Calculated properties

Formula & Symmetry & Case & Method & Remark & ⁷⁷Se isotropic hyperfine constant a$_{iso}$ [MHz] & ⁷⁷Se dipolar hyperfine constant T (A∥ = A$_{iso}$ + 2T) [MHz] \\
\hline
monoclinic gallium(III) oxide & - & selenium on the oxygen site, charge +3, spin 1/2, on the O site with 3 Ga at a mean 1.91 Å, about C1 symmetry, nucleus: Se with 1 O at 1.78 Å and 3 Ga at 2.51 to 2.89 Å, part of the defect and with the most spin & DD-PBE0 on HSE06 geometries & this charge is never the stable one; the isotropic part lacks core polarization & 35.2 & 364 \\
zinc-blende Si$_{0.5}$Ge$_{0.5}$ & F$\bar{4}$3m, no. 216 & selenium on the silicon site, an ordered alloy, charge +1, spin 1/2, about Td symmetry, nucleus: Se with 4 Ge at 2.59 to 2.60 Å, part of the defect, 2.59 Å from the atom with the most spin & r²SCAN on HSE06 geometries & the isotropic part lacks core polarization; in a test radical the isotropic part was over 25% off the all-electron value & 1994 & 0.00 \\
diamond cubic Si & Fd-3m & S on Si's site next to Se on Si's site, charge +1, spin 1/2, about C3v symmetry, nucleus: Se with 3 Si at 2.41 Å, part of the defect, 4.19 Å from the atom with the most spin & DD-PBE0 on HSE06 geometries & probably depends on the cell's size; sensitive to the k-mesh; the isotropic part lacks core polarization & 491 & 4.73 \\